Computed values

| crystal | system | theory | closest Ta-Ru approach [Å] | closest Ta-Al approach [Å] | q_Bader(Ta solute) [e] | additional expansion perpendicular to the boundary plane vs. the clean boundary [Å] |
|---|---|---|---|---|---|---|
| RuAl (CsCl structure) Σ3 (111)[1-10] STGB containing Ta substituted for Ru | solute coverage 1.62 atoms/nm² | r2SCAN | 2.40 | 2.66 | 0.79 | 0.06 |